DFT results

AcAu3Si (I4mm) by r2SCAN → heat of formation -0.69 eV per atom
Cd3UO6 (P21/c) by r2SCAN → heat of formation -2.08 eV per atom
DyFeB (P4/nmm) by r²SCAN+rVV10 → heat of formation -0.34 eV per atom
AgZn2AlSe4 (I-4) by r²SCAN+rVV10 → heat of formation -0.75 eV per atom